Calculated properties

Q: What does SCAN+rVV10 give for a neutral Ba vacancy (12-fold site) in Ba3Er2O5Cl2 (I4/mmm) (24-atom cell)?
A: The net spin moment of the cell is 14 μB and the largest spin moment on one atom is 3.183 μB.

Task: estimate the HSE06 hybrid DFT result for Ga substituting for Si in KEuSiS4 (P21/m) (1 in 4) (remark: doubtful).
Answer: net spin moment of the cell 26.5 μB

Q: What does DFT (PBEsol) give for C substituting for N (site 3 of 3) in Ga4Al2N5P (R3) (1 in 10) (remark: doubtful: the moment doesn't fit the electron count, so bands are partly filled on this k-mesh)?
A: The net spin moment of the cell is 0.747 μB and the largest spin moment on one atom is 0.149 μB.

Q: What does rVV10 give for a substitutional Mn impurity at the Cu site (Mn_Cu) in CuAsSe₂ (Pnma) (25% Mn) (remark: doubtful: the moment doesn't fit the electron count, so bands are partly filled on this k-mesh)?
A: The net spin moment of the cell is 4.572 μB and the largest spin moment on one atom is 4.039 μB.

Task: estimate the PBEsol+SOC result for Gd substituting for Ba in rock-salt BaO (Fm-3m) (1 in 16) (remark: doubtful).
Answer: net spin moment of the cell 7.732 μB, largest spin moment on one atom 6.744 μB and largest orbital moment on one atom, in size 0.018 μB

Task: estimate the r2SCAN meta-GGA result for V substituting for Te (site 1 of 2) in YAgTe2O8 (I-4) (1 in 8).
Answer: net spin moment of the cell 1 μB and largest spin moment on one atom 0.175 μB

Q: What does rVV10 give for a substitutional Cl impurity at the S site (Cl_S) (site 2 of 8) in ZrTi₂SnS₈ (P3m1) (1 in 24) (remark: doubtful: the moment doesn't fit the electron count, so bands are partly filled on this k-mesh)?
A: The net spin moment of the cell is 0.572 μB and the largest spin moment on one atom is 0.074 μB.

Q: What does r2SCAN+rVV10 give for a substitutional P impurity at the O site (P_O) in orthorhombic inverse perovskite Sr₃SiO (25% P) (remark: doubtful: the moment doesn't fit the electron count, so bands are partly filled on this k-mesh)?
A: The net spin moment of the cell is 0.667 μB and the largest spin moment on one atom is 0.040 μB.

Task: estimate the PBEsol+U result for a neutral O vacancy (site 3 of 8) in Na2Te3Mo3O16 (C2) (24-atom cell).
Answer: net spin moment of the cell 0.000 μB and largest spin moment on one atom 0.858 μB

Task: estimate the HSE06 hybrid DFT result for a substitutional Au impurity at the Mg site (Au_Mg) (next to 2 S and 4 Se) in ordered MgS₀.₈Se₀.₂ (I4/mmm) (1 in 25) (remark: doubtful).
Answer: net spin moment of the cell 0.500 μB and largest spin moment on one atom 0.145 μB

Task: estimate the r2SCAN meta-GGA result for a substitutional N impurity at the O site (N_O) in LiFeC₂O₆ (R3̄) (1 in 24) (remark: not the ground state).
Answer: net spin moment of the cell 19 μB and largest spin moment on one atom 4.106 μB

Q: What does r2SCAN+D3(BJ) give for a neutral Li interstitial defect (Liᵢ) in Sc₂Br₂Cl (C2/m) (30-atom cell) (remark: doubtful)?
A: The net spin moment of the cell is 0.361 μB and the largest spin moment on one atom is 0.099 μB.

Task: estimate the rMS-RPBEl result for a substitutional Rh impurity at the Ca site (Rh_Ca) in CaF₂ (Fm3̄m) (1 in 8).
Answer: net spin moment of the cell 3 μB and largest spin moment on one atom 2.578 μB

Task: estimate the r2SCAN meta-GGA result for a substitutional Sb impurity at the Te site (Sb_Te) in ordered ZnS₀.₇₅Te₀.₂₅ (Amm2) (1 in 4).
Answer: net spin moment of the cell 0.926 μB and largest spin moment on one atom 0.207 μB

Q: What does r2SCAN meta-GGA give for a substitutional F impurity at the N site (F_N) in PtN₂ (Pa3̄) (1 in 16) (remark: doubtful: the moment doesn't fit the electron count, so bands are partly filled on this k-mesh)?
A: The net spin moment of the cell is 1.125 μB and the largest spin moment on one atom is 0.720 μB.

Task: estimate the r2SCAN meta-GGA result for a neutral vacant O site (Vac_O) (site 4 of 4) in Co₂P₂O₇ (P2₁/c) (44-atom cell) (remark: not the ground state).
Answer: net spin moment of the cell 24 μB and largest spin moment on one atom 2.676 μB

Q: What does rVV10 give for a substitutional Te impurity at the Cl site (Te_Cl) (2-fold site) in TaOCl₂Br (C2/m) (1 in 12)?
A: The net spin moment of the cell is 1 μB and the largest spin moment on one atom is 0.563 μB.

Q: What does r2SCAN meta-GGA give for Pb substituting for K in KLaSiS4 (P21) (1 in 4)?
A: The net spin moment of the cell is 1 μB and the largest spin moment on one atom is 0.244 μB.

Q: What does r2SCAN meta-GGA give for a neutral vacant Li site (Vac_Li) in ordered K₀.₅Li₀.₅Br (Cmcm) (32-atom cell) (remark: doubtful: the moment doesn't fit the electron count, so bands are partly filled on this k-mesh)?
A: The net spin moment of the cell is 0.840 μB and the largest spin moment on one atom is 0.129 μB.

Task: estimate the DFT (PBEsol) result for a substitutional Zn impurity at the Sn site (Zn_Sn) in orthorhombic Cd₂SnO₄ (1 in 4).
Answer: net spin moment of the cell 2 μB and largest spin moment on one atom 0.270 μB

Task: estimate the r2SCAN meta-GGA result for Bi substituting for Si (site 1 of 2) in Y2Si2O7 (P21/m) (1 in 8).
Answer: net spin moment of the cell 1 μB and largest spin moment on one atom 0.241 μB

Task: estimate the r2SCAN+rVV10 result for a substitutional Cr impurity at the Ag site (Cr_Ag) in AgBC₄N₄ (P4̄3m) (1 in 4).
Answer: net spin moment of the cell 5 μB and largest spin moment on one atom 3.352 μB

Task: estimate the PBEsol+SOC result for a neutral vacant Pu site (Vac_Pu) in PuCl₃ (P6₃/m) (24-atom cell).
Answer: net spin moment of the cell 20.33 μB, largest spin moment on one atom 4.200 μB and largest orbital moment on one atom, in size 3.556 μB

Task: estimate the HISS result for a substitutional Sb impurity at the Se site (Sb_Se) (next to 3 Cr and 1 Mn) in AgCr₄MnSe₈ (I4̄m2) (1 in 16).
Answer: net spin moment of the cell 31.98 μB and largest spin moment on one atom 4.515 μB

Q: What does DFT (PBEsol) give for a substitutional Cd impurity at the Al site (Cd_Al) in Ga₂AlN₃ (Cc) (1 in 6) (remark: doubtful: the moment doesn't fit the electron count, so bands are partly filled on this k-mesh)?
A: The net spin moment of the cell is 0.874 μB and the largest spin moment on one atom is 0.142 μB.

Task: estimate the DFT (PBEsol) result for a substitutional Nb impurity at the As site (Nb_As) (3-fold site) in As₂Se₃ (C2/m) (1 in 12) (remark: doubtful).
Answer: net spin moment of the cell 0.500 μB and largest spin moment on one atom 0.554 μB

Q: What does DFT (PBEsol) give for Se substituting for Cl in Rb2MnHgCl6 (I4/mmm) (1 in 18) (remark: not the ground state)?
A: The net spin moment of the cell is 14 μB and the largest spin moment on one atom is 4.099 μB.

Task: estimate the DFT (PBEsol) result for a substitutional Ca impurity at the Y site (Ca_Y) in NaYPO₄F (C2/m) (1 in 4).
Answer: net spin moment of the cell 1 μB and largest spin moment on one atom 0.104 μB

Q: What does DFT (PBEsol) give for a substitutional Rb impurity at the Ba site (Rb_Ba) in double perovskite Ba₂HoNbO₆ (1 in 8)?
A: The net spin moment of the cell is 17 μB and the largest spin moment on one atom is 3.960 μB.

Task: estimate the LDA+U result for Zn substituting for B in a sheet of UB2O6 (1 in 6).
Answer: net spin moment of the cell 1 μB and largest spin moment on one atom 0.273 μB

Task: estimate the r2SCAN meta-GGA result for a substitutional P impurity at the O site (P_O) (site 2 of 2) in SrZrO₃ (Pnma) (8.33% P).
Answer: net spin moment of the cell 1 μB and largest spin moment on one atom 0.522 μB

Task: estimate the PBEsol+SOC result for a neutral H interstitial in BeO (P63/m) (36-atom cell).
Answer: net spin moment of the cell 1 μB, largest spin moment on one atom 0.352 μB and largest orbital moment on one atom, in size 0.000 μB